{"compound": "Sn4S5TeSe2", "space_group": "Pm", "method": "r2SCAN+rVV10", "density of states within about 0.4 eV of the Fermi energy [states/eV per atom]": 0.109}
{"compound": "orthorhombic tungsten diphosphide", "system": "S dopant on a P site (4-fold site), sublattice concentration 1/24", "method": "r2SCAN+SOC", "density of states within about 0.4 eV of the Fermi energy [states/eV per atom]": 0.158}
{"compound": "NbWSe₄", "space_group": "P6̄m2, No. 187", "system": "Mo dopant on a W site, sublattice concentration 1/4", "method": "rVV10", "density of states within about 0.4 eV of the Fermi energy [states/eV per atom]": 0.415}
{"compound": "Fe₃CoB₄", "space_group": "Amm2, No. 38", "system": "neutral C in an interstitial position, simulation box of 24 atoms", "method": "DFT-PBE", "density of states within about 0.4 eV of the Fermi energy [states/eV per atom]": 0.574, "spin polarization P close to the Fermi level [%]": -16.51, "total spin moment per cell [Bohr magnetons]": 5.075, "highest spin magnetic moment among all atomic sites [Bohr magnetons]": 1.010}
{"compound": "HfTi₄N₅", "space_group": "R3̄m, No. 166", "method": "LAK", "density of states within about 0.4 eV of the Fermi energy [states/eV per atom]": 0.396}
{"compound": "In3GaBr3", "space_group": "Pm-3m", "system": "Al substituting for Ga, 1 in 4", "method": "DFT (LDA)", "density of states within about 0.4 eV of the Fermi energy [states/eV per atom]": 0.287}
{"compound": "PbSiGe₂", "space_group": "P4̄m2, No. 115", "method": "DFT-PBEsol", "density of states within about 0.4 eV of the Fermi energy [states/eV per atom]": 0.118}
{"compound": "TiTa₇Al₂C₆", "space_group": "P3m1, No. 156", "method": "r2SCAN+rVV10", "density of states within about 0.4 eV of the Fermi energy [states/eV per atom]": 0.244}
{"compound": "TaSiC₂", "space_group": "P3m1, No. 156", "system": "neutral C vacancy (next to 4 Ta), simulation box of 32 atoms", "method": "DFT-PBE", "density of states within about 0.4 eV of the Fermi energy [states/eV per atom]": 0.231}
{"compound": "ThRu₂B₂", "space_group": "Fddd, No. 70", "system": "neutral Th vacancy, simulation box of 30 atoms", "method": "DFT-r2SCAN", "density of states within about 0.4 eV of the Fermi energy [states/eV per atom]": 0.344}
{"compound": "Sr₂TiNbO₆", "space_group": "P4/mmm, No. 123", "system": "As dopant on an O site (next to 2 Ti), 16.7% As substitution", "method": "DFT-r2SCAN", "density of states within about 0.4 eV of the Fermi energy [states/eV per atom]": 0.050}
{"compound": "PdTeSe", "space_group": "P3m1, No. 156", "system": "neutral Pd vacancy, simulation box of 27 atoms", "method": "DFT-PBEsol", "density of states within about 0.4 eV of the Fermi energy [states/eV per atom]": 0.440}
{"compound": "Zr₃NbN₄", "space_group": "Cmmm, No. 65", "method": "PW91", "density of states within about 0.4 eV of the Fermi energy [states/eV per atom]": 0.350}
{"compound": "D03 Fe3Co", "space_group": "Fm-3m", "method": "DFT-PBE", "density of states within about 0.4 eV of the Fermi energy [states/eV per atom]": 0.653, "spin polarization P close to the Fermi level [%]": -8.41, "highest spin magnetic moment among all atomic sites [Bohr magnetons]": 2.607, "mixing enthalpy (reference states: Fe and Co, both in space group Im3̄m) [meV per atom]": -64.46}
{"compound": "MoNbS₂Se₂", "space_group": "P6̄m2, No. 187", "system": "neutral Se vacancy, simulation box of 24 atoms", "method": "vdW-DF-C09", "density of states within about 0.4 eV of the Fermi energy [states/eV per atom]": 0.319}
{"compound": "NbMoSSe₃", "space_group": "P3m1, No. 156", "method": "GFN1-xTB (tight binding)", "remark": "doubtful: it relaxed to a cell whose proportions differ from the given one's by over 8%", "density of states within about 0.4 eV of the Fermi energy [states/eV per atom]": 0.514}
{"compound": "Y₄Ge₃", "space_group": "I4̄3d, No. 220", "system": "As dopant on a Ge site, 8.33% As substitution", "method": "optB86b-vdW", "density of states within about 0.4 eV of the Fermi energy [states/eV per atom]": 0.554}
{"compound": "Hf₂TiCN₂", "space_group": "P3m1, No. 156", "system": "B dopant on a C site, sublattice concentration 1/4", "method": "DFT-PBEsol", "density of states within about 0.4 eV of the Fermi energy [states/eV per atom]": 0.281}
{"compound": "Ta4MoWC2N4", "space_group": "Cm", "method": "DFT (LDA)", "density of states within about 0.4 eV of the Fermi energy [states/eV per atom]": 0.187}
{"compound": "B₄N₃As", "space_group": "Pmm2, No. 25", "system": "Ge dopant on a B site (next to 4 N), 25% Ge substitution", "method": "DFT-r2SCAN", "density of states within about 0.4 eV of the Fermi energy [states/eV per atom]": 0.104}
{"compound": "ThCr2Si2-type BaRu₂As₂", "space_group": "I4/mmm, No. 139", "system": "Si dopant on an As site, 10% Si substitution", "method": "DFT-PBE", "density of states within about 0.4 eV of the Fermi energy [states/eV per atom]": 0.386}
{"compound": "cuprostibite (dicopper antimonide)", "system": "Mg dopant on a Cu site (12-fold site), sublattice concentration 1/16", "method": "DFT-PBEsol", "density of states within about 0.4 eV of the Fermi energy [states/eV per atom]": 0.295}
{"compound": "Ge₅Si₃C₂", "space_group": "Cm, No. 8", "system": "Sb dopant on a Ge site (site 1 of 5), 20% Sb substitution", "method": "SCAN", "density of states within about 0.4 eV of the Fermi energy [states/eV per atom]": 0.174}
{"compound": "TiRuO₄", "space_group": "P4̄2₁m, No. 113", "system": "neutral Ru vacancy, simulation box of 24 atoms", "method": "revTPSS", "remark": "doubtful: the average over energy may be far from the value at the Fermi level itself, and can even change the other way", "density of states within about 0.4 eV of the Fermi energy [states/eV per atom]": 0.493}
{"compound": "TiTaNbC3", "space_group": "Pm", "system": "neutral Ti vacancy (site 2 of 2), 24-atom cell", "method": "DFT-PBEsol", "density of states within about 0.4 eV of the Fermi energy [states/eV per atom]": 0.272}
{"compound": "Na₂Zn₂AsSb", "space_group": "P4mm, No. 99", "method": "DFT-PBE", "remark": "doubtful", "density of states within about 0.4 eV of the Fermi energy [states/eV per atom]": 0.066}
{"compound": "CdSnSb2", "space_group": "R3m", "method": "DFT-r2SCAN", "density of states within about 0.4 eV of the Fermi energy [states/eV per atom]": 0.217}
{"compound": "SbTaS2Se2", "space_group": "P-6m2", "system": "I substituting for S, 12.5% I", "method": "PBE+D3(BJ)", "density of states within about 0.4 eV of the Fermi energy [states/eV per atom]": 0.537}
{"compound": "NbRu2Al", "space_group": "Fm-3m", "system": "neutral Nb-on-Ru antisite, 32-atom cell", "method": "DFT (LDA)", "density of states within about 0.4 eV of the Fermi energy [states/eV per atom]": 0.362}
{"compound": "TiNbC2", "space_group": "R-3m", "system": "B substituting for C, 25% B", "method": "DFT-r2SCAN", "density of states within about 0.4 eV of the Fermi energy [states/eV per atom]": 0.278}
{"compound": "AuCuSn₂", "space_group": "R3, No. 146", "system": "Ag dopant on an Au site (site 1 of 3), sublattice concentration 1/6", "method": "DFT-PBEsol", "density of states within about 0.4 eV of the Fermi energy [states/eV per atom]": 0.339}
{"compound": "TaWGe2Si2", "space_group": "Amm2", "system": "Ga substituting for Ge (next to 5 Si, 2 Ta and 3 W), 1 in 12", "method": "DFT-PBE", "density of states within about 0.4 eV of the Fermi energy [states/eV per atom]": 0.274}